Computed values

[r²SCAN] InGaZnO4 (amorphous), O atom (bonded to 2 Ga and 2 Zn; to 1 Ga and 2 Zn without the defect; 3.53 Å from the defect) at an O vacancy (charge 0; the missing O was bonded to 2 Ga and 2 Zn; nearest metals Ga at 1.4 Å, Zn at 1.6 Å, Zn at 2.3 Å, Ga at 2.4 Å and Zn at 3.5 Å) (remark: not checked against measurements; a learned potential made the glass; with the core hole its sign may differ): initial-state O 1s binding-energy shift (relative to its element's mean in the defect-free film) = 0.40 eV, initial-state O 1s binding-energy shift (relative to the same atom without the defect) = 0.03 eV